DFT results

binary-encounter-Bethe (BEB) theory on Hartree-Fock orbitals with an ωB97M-V threshold predicts that gaseous 4-CF3C6H4NH2 (name: 4-(trifluoromethyl)aniline) (remark: not checked against measurements) has an electron-impact TICS at 70 eV of 17.3 Å², an electron-impact TICS at 100 eV of 17.6 Å², an electron-impact TICS at 200 eV of 14.8 Å², an electron-impact TICS at 500 eV of 9.17 Å² and an electron-impact TICS at 1000 eV of 5.69 Å². binary-encounter-Bethe (BEB) theory on Hartree-Fock orbitals with an ωB97M-V threshold gives gaseous Zn(CH2SiMe3)Cl (name: chloro(trimethylsilylmethyl)zinc) (remark: not checked against measurements) an electron-impact TICS at 70 eV of 20.0 Å², an electron-impact TICS at 100 eV of 19.4 Å², an electron-impact TICS at 200 eV of 15.4 Å², an electron-impact TICS at 500 eV of 9.20 Å² and an electron-impact TICS at 1000 eV of 5.66 Å². binary-encounter-Bethe (BEB) theory on Hartree-Fock orbitals with an ωB97M-V threshold gives gaseous Me2S2 (name: dimethyl disulfide) (remark: not checked against measurements) an electron-impact TICS at 70 eV of 13.1 Å², an electron-impact TICS at 100 eV of 12.5 Å², an electron-impact TICS at 200 eV of 9.53 Å², an electron-impact TICS at 500 eV of 5.42 Å² and an electron-impact TICS at 1000 eV of 3.24 Å². binary-encounter-Bethe (BEB) theory on Hartree-Fock orbitals with an ωB97M-V threshold predicts that gaseous GaMe3(OMe2) (name: (dimethyl ether)trimethylgallium) (remark: not checked against measurements) has an electron-impact TICS at 70 eV of 19.5 Å², an electron-impact TICS at 100 eV of 19.1 Å², an electron-impact TICS at 200 eV of 15.4 Å², an electron-impact TICS at 500 eV of 9.22 Å² and an electron-impact TICS at 1000 eV of 5.69 Å². binary-encounter-Bethe (BEB) theory on Hartree-Fock orbitals with an ωB97M-V threshold predicts that gaseous VI2 (name: vanadium diiodide) (remark: not checked against measurements; its ionization threshold is unsure; Hartree-Fock's electronic state may differ from DFT's) has an electron-impact TICS at 70 eV of 14.7 Å², an electron-impact TICS at 100 eV of 13.4 Å², an electron-impact TICS at 200 eV of 9.86 Å², an electron-impact TICS at 500 eV of 5.51 Å² and an electron-impact TICS at 1000 eV of 3.29 Å². binary-encounter-Bethe (BEB) theory on Hartree-Fock orbitals with an ωB97M-V threshold gives gaseous PdI (name: palladium monoiodide) (remark: not checked against measurements; its ionization threshold is unsure; Hartree-Fock's electronic state may differ from DFT's) an electron-impact TICS at 70 eV of 11.3 Å², an electron-impact TICS at 100 eV of 10.5 Å², an electron-impact TICS at 200 eV of 8.09 Å², an electron-impact TICS at 500 eV of 4.71 Å² and an electron-impact TICS at 1000 eV of 2.85 Å². binary-encounter-Bethe (BEB) theory on Hartree-Fock orbitals with an ωB97M-V threshold predicts that gaseous MoF2(OH) (name: difluoro(hydroxo)molybdenum) (remark: not checked against measurements; Hartree-Fock's electronic state may differ from DFT's) has an electron-impact TICS at 70 eV of 7.28 Å², an electron-impact TICS at 100 eV of 7.67 Å², an electron-impact TICS at 200 eV of 6.87 Å², an electron-impact TICS at 500 eV of 4.45 Å² and an electron-impact TICS at 1000 eV of 2.81 Å². binary-encounter-Bethe (BEB) theory on Hartree-Fock orbitals with an ωB97M-V threshold gives gaseous BCl2(StBu) (name: (tert-butanethiolato)dichloroborane) (remark: not checked against measurements) an electron-impact TICS at 70 eV of 21.1 Å², an electron-impact TICS at 100 eV of 20.4 Å², an electron-impact TICS at 200 eV of 16.0 Å², an electron-impact TICS at 500 eV of 9.23 Å² and an electron-impact TICS at 1000 eV of 5.56 Å².